DFT results

* Si0.5Ge0.5(100)-(2×1), with one H on each dimer atom, etch step (*Ge)2(*SiH)Ge• + Cl2(g) → (*Ge)2(*SiH)GeCl + Cl(g) (the dangling bond taking Cl from Cl2), 1.22 nm² cell: HSE06-D3(BJ)//r2SCAN+rVV10 with a ωB97M-V cluster correction (remark: not checked against measurements; one random arrangement of the alloy; other bonds change too; without the halogen atom's spin-orbit coupling) E(separated products) − E(separated reactants) -1.23 eV, adsorbed product complex energy with respect to the isolated reactants -2.84 eV
* hydroxylated m-ZrO2(001) with 7.5 bridging OH per nm², etch step *Zr + *OH + HF(g) + H2O(g) → *Zr-F + H2O(g) + H2O(g) (HF turning OH into H2O, with H2O as the proton's relay), cell area 1.07 nm²: r2SCAN+rVV10 (remark: not checked against measurements; the barrier may be largely the molecule's release from another site) intrinsic activation barrier (referenced to the adsorbed reactants) 0.51 eV, transition-state energy minus the sum of the isolated reactant energies -1.20 eV, ΔE‡_rev (adsorbed products → TS) 0.19 eV
* GaAs (F-43m) with Sn replacing 3.12% of the As atoms (6.9×10²⁰ cm⁻³), without spin-orbit coupling, periodic arrangement of neutral dopant atoms, undoped bulk r2SCAN cell dimensions: HSE06 on r2SCAN geometries (remark: not checked against measurements) mean Sn-p state energy in the valence band, E − E_VBM -0.89 eV, bottom of the Sn p level in the valence band (above the valence band edge) -0.89 eV, upper edge of the Sn p states within the valence band, referred to the VBM -0.89 eV, fractional occupation of the Sn p level in the VB 100 %, share on Sn of the Sn p level in the valence band 25 %
* bare Cu(111) slab, C atom (in CH3; bonded to 3 H, and to 3 Cu of the surface) of the adsorbed product of the step AlMe2(OiPr) → AlMe(OiPr)* + Me*, surface concentration Γ = 1.14 nm⁻²: r2SCAN ΔSCF on r2SCAN+rVV10 geometries (remark: its lab check passed, but had no case like this; the product may have lower forms) BE(C 1s) relative to the Fermi edge with single-line experimental calibration 283.67 eV